When the Ga2Ta (131) surface (space group Cmcm) is calculated with the study of adsorption in BEEF-vdW (on RPBE's structures), the BEEF-vdW error estimate for E_ads(O) is 0.13 eV.
When the L12 LaPd3 (111) surface (space group Pm-3m) is calculated with the study of adsorption in BEEF-vdW (on RPBE's structures), the BEEF-vdW error estimate for E_ads(O) is 0.23 eV, the BEEF-vdW ensemble standard deviation of the OOH adsorption energy is 0.34 eV and the BEEF-vdW error estimate for the adsorption energy of O relative to that of OOH is 0.21 eV.
When the (11-1) surface of WAl4 (space group Cm) (slab: large) is calculated with the study of adsorption in BEEF-vdW (on RPBE's structures), the BEEF-vdW error estimate for E_ads(O) is 0.38 eV.
When the AlN3Ti4 MAX phase (10-10) surface is calculated with the study of adsorption in BEEF-vdW (on RPBE's structures), the BEEF-vdW error estimate for E_ads(O) is 0.37 eV.
We ran the study of adsorption in BEEF-vdW (on RPBE's structures) on the C3NZr4 (01-18) surface (space group R-3m) and found that its BEEF-vdW error estimate for E_ads(O) is 0.14 eV.
When the Al4Fe3Mn2 (10-13) surface (space group P-3m1) is calculated with the study of adsorption in BEEF-vdW (on RPBE's structures), the BEEF-vdW error estimate for E_ads(O) is 0.42 eV.
We ran the study of adsorption in BEEF-vdW (on RPBE's structures) on the B2Fe5Si (001) surface (space group I4/mcm) and found that its BEEF-vdW error estimate for E_ads(O) is 0.26 eV.
We ran the study of adsorption in BEEF-vdW (on RPBE's structures) on the La5PdSe4 (310) surface (space group I4/m) (slab: large) and found that its BEEF-vdW error estimate for E_ads(O) is 0.35 eV, its BEEF-vdW ensemble standard deviation of the CO adsorption energy is 0.21 eV and its BEEF-vdW error estimate for the adsorption energy of O relative to that of CO is 0.31 eV.
When the (10-14) surface of YNbN2 (space group R-3m) (slab: large) is calculated with the study of adsorption in BEEF-vdW (on RPBE's structures), the BEEF-vdW error estimate for E_ads(O) is 0.34 eV.
When the GeMn2Ni5 (201) surface (space group Pbam) is calculated with the study of adsorption in BEEF-vdW (on RPBE's structures), the BEEF-vdW error estimate for E_ads(O) is 0.25 eV.
When the AgRe2Ti3 (001) surface (space group P4/mmm) is calculated with the study of adsorption in BEEF-vdW (on RPBE's structures), the BEEF-vdW error estimate for E_ads(O) is 0.29 eV, the BEEF-vdW ensemble standard deviation of the OOH adsorption energy is 0.33 eV and the BEEF-vdW error estimate for the adsorption energy of O relative to that of OOH is 0.21 eV.
When the RhSbSc (100) surface (space group F-43m) is calculated with the study of adsorption in BEEF-vdW (on RPBE's structures), the BEEF-vdW error estimate for E_ads(O) is 0.19 eV.
When the AlCo2Ge (110) surface (space group Fm-3m) is calculated with the study of adsorption in BEEF-vdW (on RPBE's structures), the BEEF-vdW error estimate for E_ads(O) is 0.29 eV.
We ran the study of adsorption in BEEF-vdW (on RPBE's structures) on the Ba2Ge3Zn6 (10-10) surface (space group P-62m) and found that its BEEF-vdW error estimate for E_ads(O) is 0.56 eV.
When the Co2FeMnP2 (102) surface (space group Pmc2_1) is calculated with the study of adsorption in BEEF-vdW (on RPBE's structures), the BEEF-vdW error estimate for E_ads(O) is 0.27 eV.
We ran the study of adsorption in BEEF-vdW (on RPBE's structures) on the (110) surface of Pd17In4Se4 (space group I4/m) and found that its BEEF-vdW error estimate for E_ads(O) is 0.20 eV, its BEEF-vdW ensemble standard deviation of the OOH adsorption energy is 0.36 eV and its BEEF-vdW error estimate for the adsorption energy of O relative to that of OOH is 0.19 eV.
When the Hf2NiSi2 (20-1) surface (space group C2/m) is calculated with the study of adsorption in BEEF-vdW (on RPBE's structures), the BEEF-vdW error estimate for E_ads(O) is 0.32 eV, the BEEF-vdW error estimate for E_ads(C) is 0.30 eV and the BEEF-vdW ensemble uncertainty in the adsorption energy difference between C and O is 0.38 eV.
We ran the study of adsorption in BEEF-vdW (on RPBE's structures) on the GaMoO2 (100) surface (space group P2/c) and found that its BEEF-vdW error estimate for E_ads(O) is 0.20 eV.
We ran the study of adsorption in BEEF-vdW (on RPBE's structures) on the (001) surface of BaPd2Se4 (space group P21/m) and found that its BEEF-vdW error estimate for E_ads(O) is 0.14 eV, its BEEF-vdW ensemble standard deviation of the CO adsorption energy is 0.21 eV and its BEEF-vdW error estimate for the adsorption energy of O relative to that of CO is 0.17 eV.
We ran the study of adsorption in BEEF-vdW (on RPBE's structures) on the (11-21) surface of NdPt5 (space group P6/mmm) and found that its BEEF-vdW error estimate for E_ads(O) is 0.25 eV.
When the B19 PtV (001) surface (space group Pmma) is calculated with the study of adsorption in BEEF-vdW (on RPBE's structures), the BEEF-vdW error estimate for E_ads(O) is 0.34 eV.
When the AlB3Co10 (111) surface (space group Fm-3m) is calculated with the study of adsorption in BEEF-vdW (on RPBE's structures), the BEEF-vdW error estimate for E_ads(O) is 0.18 eV.
We ran the study of adsorption in BEEF-vdW (on RPBE's structures) on the Mn2RhTi3 (001) surface (space group P4/mmm) and found that its BEEF-vdW error estimate for E_ads(O) is 0.26 eV.
When the Al3Fe (111) surface (space group P4_2/mnm) is calculated with the study of adsorption in BEEF-vdW (on RPBE's structures), the BEEF-vdW error estimate for E_ads(O) is 0.35 eV, the BEEF-vdW error estimate for E_ads(N) is 0.40 eV and the BEEF-vdW ensemble uncertainty in the adsorption energy difference between N and O is 0.20 eV.